Compound, Theory, Remark, E_a for hopping on the upper terrace [eV], "Migration barrier along the step bottom, by hopping [eV]", "Step-edge crossing barrier for a downward hop, referenced to the adatom at the upper edge [eV]", "Additional step-edge barrier for hopping down, taken as descent saddle energy minus terrace saddle energy [eV]", "Step-descent barrier by exchange, from the upper step edge [eV]", Schwoebel barrier for exchange at the step edge (descent saddle less terrace saddle) [eV]
isolated Nb adatom at a close-packed step edge of Rh(100), RPBE, the same calculation in r2SCAN+rVV10 missed its lab check on barriers, 1.062, 0.785, 1.654, 0.886, 0.608, -0.160